First-principles data

Formula & Space group & Theory & Result \\
\hline
RbDyO2 & R-3m, #166 & DFT-r2SCAN & electrons per atom (filled shells, Rb 4p) 5.9; band centre from the valence band top (filled shells, Rb 4p) -9.99 eV; electrons per atom (filled shells, Dy 5d) 1.3; band centre from the valence band top (filled shells, Dy 5d) -1.60 eV; electrons per atom (filled shells, O 2p) 5.1; band centre from the valence band top (filled shells, O 2p) -1.05 eV \\
Li3Zn(CO3)(PO4) & P2_1, #4 & DFT-r2SCAN & field gradient Vzz (P) -1.33 ×10²¹ V/m²; field gradient's asymmetry (P) 0.32 \\
VRu5Ga4 & P4/mmm, #123 & DFT-r2SCAN & shear modulus 111 GPa; Young's modulus 288 GPa; Poisson ratio 0.30; density 10.3 g/cm³; hydrostatic bulk modulus 237 GPa; universal anisotropy index 0.06 \\
YHfPd2 & P4/mmm & DFT-r2SCAN & reflectance (450 nm) 33 %; reflectance (550 nm) 44 %; reflectance (633 nm) 56 %; reflectance (650 nm) 57 % \\
Mg3ZrCo8 & R3m, #160 & DFT-r2SCAN & mean Bader charge (Mg) 1.57 e; mean Bader charge (Zr) 1.42 e; mean Bader charge (Co) -0.77 e \\
K3Na3MnCl8 & R-3m, #166 & r2SCAN+U+rVV10 & net moment 0.33 μB/atom \\
MgB12H12 & Cc & r2SCAN+rVV10 & volume 8.4 Å³/atom \\
Li4GeIrO6 & C2, #5 & DFT-r2SCAN & electron mass (along b) 7.4 m_e; electron mass (along a) 18 m_e \\